Calculated properties

Within r²SCAN+rVV10, the band of the symmetric C-H stretch of CH3 bonded to N (4 modes per cell) at the reacting site after the step Si-H* + HfCp(NMe2)3 → Si-Hf(C5H5)(NMe2)2* + HNMe2 on H/Si(100)-(2×1) at 1 ML coverage (one H on each dimerized Si) (cell covering 1.2 square nanometres) (remark: the product may have lower forms) is found to have an intensity-weighted band center in the harmonic approximation of 2936 cm-1, a ν_anh (Morse estimate) of 2801 cm-1 and a harmonic wavenumber after deuteration (H → D) of 2109 cm-1.

The band of the bend of OH bonded to Hf and Si (the lower in wavenumber of 2 such; one mode per cell) at the reacting site before the step Hf-O-H* + HfCl4 → Hf-O-HfCl3* + HCl (earlier: HfCl4 binds at O-H and loses Cl as HCl, then H2O replaces the grafted group's Cl with OH, releasing HCl (three times)) on hydroxylated α-cristobalite SiO2(101) (single silanols, 4.9 OH/nm²) (cell covering 1.6 square nanometres) was studied in rev-vdW-DF2 (remark: such values missed their lab check in r2SCAN+rVV10; less sure, as it couples to atoms that were held), where its harmonic normal-mode frequency equals 498 cm-1.

C on Si's site next to Hf on Si's site in β-Si3N4 (space group P63/m) (charge 0, C1 but nearly Cs symmetry, local vibrational mode: the 2nd highest of 2) was studied in RPBE at r²SCAN's lattice (remark: may lie within the host's longitudinal optical band), where its mode frequency (harmonic) equals 1183 cm-1.

Within PBEsol at r²SCAN's lattice, the B_i defect in monoclinic hafnium dioxide (space group No. 14) (charge -1, C1 symmetry, local vibrational mode: the only one, mainly a stretch of O-B) (remark: its lab check passed, but had no case like this) is found to have a mode frequency (harmonic) of 1076 cm-1.

The band of the Mo-F stretch of F bonded to Mo (mixed with the bend of OH bonded to two Al; the higher in wavenumber of 2 such; one mode per cell) at the reacting site after the step O-H* + MoF6 → O-MoF5* + HF on hydroxylated α-Al2O3(0001) (15.3 bridging OH/nm²) (cell covering 1.4 square nanometres) was studied in r²SCAN+rVV10 (remark: such values missed their lab check in r2SCAN+rVV10; the product may have lower forms), where its harmonic normal-mode frequency equals 676 cm-1.